Simulation summary

Calculations on Hf2Pt3Au3 in #155 with r²SCAN yield a 400–700 nm absorption cross section per volume of a sphere in water in the small-particle limit of 11 μm²/μm³ and a 700–1350 nm absorption cross section per volume of a sphere in water in the small-particle limit of 5.2 μm²/μm³.
With r2SCAN+rVV10, we obtain for CuTa2S4 in P3m1 a 400–700 nm absorption cross section per volume of a sphere in water in the small-particle limit of 5.9 μm²/μm³ and a 700–1350 nm absorption cross section per volume of a sphere in water in the small-particle limit of 2.8 μm²/μm³.
Calculations on ZrNbBi in #139 with r²SCAN yield a 400–700 nm absorption cross section per volume of a sphere in water in the small-particle limit of 15 μm²/μm³ and a 700–1350 nm absorption cross section per volume of a sphere in water in the small-particle limit of 4.8 μm²/μm³.
With r²SCAN, we obtain for CaRu2GeSi in #107 a 400–700 nm absorption cross section per volume of a sphere in water in the small-particle limit of 17 μm²/μm³ and a 700–1350 nm absorption cross section per volume of a sphere in water in the small-particle limit of 6.5 μm²/μm³.